{"compound": "MnNb₂Ta", "space_group": "Immm", "method": "DFT (PBEsol)", "calculated energy gap [eV]": 0.0}